Computed values

RuPt6Pd (space group P4/mmm) by r²SCAN-L → density of electronic states g(E) within roughly 0.4 eV on either side of the Fermi level 1.433 states/eV per atom
Au (space group Fm-3m) by optB88-vdW → density of electronic states g(E) within roughly 0.4 eV on either side of the Fermi level 0.282 states/eV per atom
Ba2Cu2O3, (100)-oriented film, approximately 13 Å thick, indexed in the unit cell of the ordered structure by HSE06 → calculated band gap 3.27 eV
HfTe2Cl2 (space group C2/m) by r2SCAN → density of electronic states g(E) within roughly 0.2 eV on either side of the Fermi level 0.191 states/eV per atom